DFT results

crystal  space group  case  method  remark  result
Pb₇STe₆  R3̄m  -  DFT (PBEsol)  -  bulk modulus 47 GPa
NaAlSnO₄  I4̄  -  DFT (PBEsol)  -  elastic constant C33 49.25 GPa; elastic constant C44 25.88 GPa; Poisson's ratio (Hill average) 0.291; longitudinal speed of sound in a polycrystal 4.543 km/s; transverse speed of sound in a polycrystal 2.467 km/s; elastic Debye temperature 327.9 K
Sr₃SeTe₂  P3̄m1  keeping the Ba₃SeTe₂ lattice  PBE0  -  computed smallest direct gap 3.405 eV
ZnGa₂SnN₄  I4̄  -  r2SCAN meta-GGA  -  volume 12.4 Å³ per atom
Hf₂ZrC  C2/m  -  vdW-DF3-opt2  -  volume 18.1 Å³ per atom
TiZrTaS₆  P3m1  -  RPA@r2SCAN  doubtful: it includes the strain energy of another functional's geometry  formation energy -1.47 eV per atom
W₂AgRh  Pmm2  -  PET-OMat-S (machine-learned potential)  -  volume 15.6 Å³ per atom
Sb₂S₂Se  R3̄m  at 3 gigapascals  r2SCAN+D3(BJ)  without LO-TO splitting  highest zone-center phonon frequency 297 cm⁻¹
Hf₃PbO₈  Immm  (001) plane strained biaxially by -3%  HSE06 hybrid DFT  -  computed band gap 3.53 eV
SrSbBiO₆  P312  -  LAK  -  volume 15.5 Å³ per atom
CsBrF₂  R3̄m  (0001) plane strained biaxially by -1.5%  vdW-DF-C09  -  volume 21.9 Å³ per atom
MgY₂HfO₆  R3̄  -  r2SCAN+D3(BJ)-ATM  -  mean electron effective mass 0.73 electron masses